Calculated properties

Within HSE06 on r²SCAN geometries, a Zn atom (neighbours O at 1.94, 1.96, 2.11, 2.18 and 2.39 Å; nearest metal Ga at 2.87 Å; 2.77 Å from the defect) at interstitial H (charge 0; as H on metal; nearest metals Zn at 1.8 Å, Zn at 1.9 Å, Ga at 2.5 Å, Zn at 2.8 Å and Ga at 3.2 Å) in melt-quenched amorphous InGaZnO4 (quench rate 3 K/ps) (remark: a learned potential made the glass; the structure isn't a minimum in HSE06; this form is never the stable one in HSE06) is found to have an atomic s spin population ρ_s in the PAW sphere of -0.002 electrons, a p spin population ρ_p inside the atom's PAW sphere of -0.002 electrons and a d-projected spin population within the atomic PAW sphere of 0.000 electrons.